Sc12Ni6Sn in Im-3 by DFT-r2SCAN -> scandium electric field gradient (V_zz) -1.81 ×10²¹ V/m², EFG asymmetry parameter η at the Sc site 0.03, Sc quadrupolar coupling constant C_Q (absolute value) 9.63 MHz, highest ν_NQR(Sc) 2.06 MHz, nickel electric field gradient (V_zz) -7.77 ×10²¹ V/m², EFG asymmetry parameter η at the Ni site 0.83
orthorhombic Sc4ZnS2 in Cmcm by DFT-r2SCAN -> plasma energy 2.53 eV, root-mean-square Fermi velocity 2.51 ×10⁵ m/s, product of resistivity and mean free path 21.2 ×10⁻¹⁶ Ω m², minimum unscreened plasma frequency 1.87 eV, max. plasma freq. 3.31 eV, resistivity scaling figure of merit ρλ for the best axis 13.8 ×10⁻¹⁶ Ω m²
orthorhombic Rb7K5O6 in Amm2 by r2SCAN+rVV10 -> 4p-projected electron count per Rb site in the occupied bands 6.0, occupied Rb 4p band center relative to the valence band maximum -11.09 eV, 3p-projected electron count per K site in the occupied bands 6.0, occupied K 3p band center relative to the valence band maximum -13.53 eV, 2p-projected electron count per O site in the occupied bands 5.4, occupied O 2p band center relative to the valence band maximum -0.39 eV
orthorhombic NdMnO3 in Pnma by r2SCAN+U -> hole effective mass along b 2.0 m0, hole effective mass along a 2.4 m0, c-axis hole effective mass 2.8 m0
triclinic C9H10Cl2N2 in P-1 by r2SCAN+rVV10 -> electron density-of-states effective mass 12 m0, conduction-band effective DOS at 300 K 1e+21 cm^-3, splitting between the lowest and second-lowest conduction bands 0.24 eV, hole effective mass 2.5 m0, valence-band density-of-states effective mass 2.4 m0, effective DOS N_v (T = 300 K) 9.5e+19 cm^-3
monoclinic CaInGe in C2/m by DFT-r2SCAN -> average Bader volume of Ca 15.1 Å3, average Bader volume of In 28.1 Å3, average Bader volume of Ge 30.3 Å3
monoclinic FrMn4O8 in C2/m by r2SCAN+U -> convex hull distance ΔE_hull 6 meV/atom, mass per unit volume 4.41 g/cm^3, ΔE_f with SOC -1.921 eV/atom
orthorhombic Ba2ZnAs2 in Cmc21 by r2SCAN+rVV10 -> m_e* 0.58 m0
monoclinic HfTe5 in Cm by r2SCAN+rVV10 -> hafnium electric field gradient (V_zz) -6.91 ×10²¹ V/m², EFG asymmetry parameter η at the Hf site 0.69, Hf quadrupolar coupling constant C_Q (absolute value) 563 MHz, highest ν_NQR(Hf) 115 MHz
CaInAl in Pnma by DFT-r2SCAN -> 5s-projected electron count per In site in the occupied bands 1.2, occupied In 5s band center relative to the Fermi level -6.29 eV, 5p-projected electron count per In site in the occupied bands 2.7, occupied In 5p band center relative to the Fermi level -2.73 eV, 3p-projected electron count per Al site in the occupied bands 2.5, occupied Al 3p band center relative to the Fermi level -2.90 eV
C13H21NO4S in C2 by r2SCAN+rVV10 -> 2p-projected electron count per C site in the occupied bands 2.9, occupied C 2p band center relative to the valence band maximum -4.40 eV, 1s-projected electron count per H site in the occupied bands 0.7, occupied H 1s band center relative to the valence band maximum -4.99 eV, 2p-projected electron count per O site in the occupied bands 4.7, occupied O 2p band center relative to the valence band maximum -3.41 eV
SrLa3VO8 in Cmcm by DFT-r2SCAN -> a-axis electron effective mass 3.1 m0, electron effective mass along c 4.3 m0
monoclinic Ba2Pt6SbP in C2/m by DFT-r2SCAN -> bandwidth of hyperbolic dispersion 0.00 eV, mean interband ε″ (800–2500 nm) 28
tetragonal Ti4FeCu in P4/mmm by DFT-r2SCAN -> cell volume per atom 14.6 Å3/atom
monoclinic Tl2CoF4 in C2/m by r2SCAN+U -> separation of the two highest valence bands in the VBM spin channel 0.02 eV
triclinic (NH4)2(N2H6)(SO4)2 in P-1 by r2SCAN+rVV10 -> shear modulus G 12.6 GPa, elastic modulus 32.8 GPa, negative ratio of transverse to axial strain 0.31, mass per unit volume 1.98 g/cm^3, inverse volume compressibility 25.8 GPa, universal anisotropy factor A_U 2.7
Sc4CoAl3 in P4/mmm by DFT-r2SCAN -> resistivity–mean free path product along the worst axis 31.0 ×10⁻¹⁶ Ω m², spin polarization P of the electric current 24 %
orthorhombic Cs5As2Cl2 in Cmce by r2SCAN+rVV10 -> formation energy per atom -1.35 eV/atom
orthorhombic Ca2Au3In5 in Cmc21 by DFT-r2SCAN -> plasma energy 3.96 eV, root-mean-square Fermi velocity 5.85 ×10⁵ m/s, product of resistivity and mean free path 19.7 ×10⁻¹⁶ Ω m², minimum unscreened plasma frequency 2.59 eV, max. plasma freq. 5.02 eV, resistivity scaling figure of merit ρλ for the best axis 12.8 ×10⁻¹⁶ Ω m²
monoclinic Y4Pt2Ga5 in P2/m by DFT-r2SCAN -> 4d-projected electron count per Y site in the occupied bands 2.0, occupied Y 4d band center relative to the Fermi level -2.58 eV, 5d-projected electron count per Pt site in the occupied bands 9.0, occupied Pt 5d band center relative to the Fermi level -3.69 eV, 4s-projected electron count per Ga site in the occupied bands 1.2, occupied Ga 4s band center relative to the Fermi level -6.25 eV
triclinic C9H10N4O3 in P-1 by r2SCAN+rVV10 -> average Bader volume of C 7.7 Å3, average Bader volume of H 5.9 Å3, average Bader volume of O 15.2 Å3, average Bader volume of N 16.1 Å3
monoclinic Cs3PrTm2Se6 in C2/m by r2SCAN+rVV10 -> cell volume per atom 32.2 Å3/atom
ZrNiAl-type ScRuSi by DFT-r2SCAN -> DOS at the Fermi level 0.21 per eV per atom
tetragonal Fe3Si in I4/mmm by DFT-r2SCAN -> L* 84, redness (a*) -1, CIELAB yellow-blue coordinate b* 7, colour coordinate C* (CIELAB) 8